## IrAl (Pm-3m), Rh migration by the vacancy mechanism, on Al's site, paired with a vacancy of Al
RPBE on r2SCAN geometries results
remark: the same calculation in r2SCAN missed its lab check; may not be converged with the cell's size; an upper bound
diffusion activation energy at constant vacancy concentration: 2.20 eV